Calculated properties

* am-InGaZnO4 with a surface OH concentration of 6.9 per nm², surface Zn atom (bonded to 4 O; 1.5 Å below the adsorbate-free surface's top heavy atom) beside the adsorbed product of the step O-H* + O-Mg(C5H5)* → (O)2Mg* + CpH (earlier: MgCp2 binds at O-H and loses Cp as CpH), coverage = 0.86/nm2: r2SCAN on r2SCAN+rVV10 geometries (remark: one small patch, and a learned potential made the glass; the surface is metastable, as it has a lower form; the product may have lower forms) Bader charge on Zn in the ground state 1.29 e, Bader charge on core-ionised Zn, counting the hole's positive charge 1.89 e
* wurtzite zinc monoxide, complex formed by a sulfur-on-oxygen substitution and a zinc-site vacancy (SO–VZn), defect charge of 0: DFT-r2SCAN average partial charge from Bader analysis of 2 zinc atoms 3.6 Å away from the defect center 1.28 e, average partial charge from Bader analysis of 4 oxygen atoms 3.9 Å away from the defect center -1.27 e